Formula, Symmetry, Theory, Remark, Formation energy referenced to the Pnma phases of BaIBr and SrIBr [meV per atom]
BaSrI2Br2, Pmn21, optB88-vdW, doubtful: it includes the strain energy of another functional's geometry, 5.871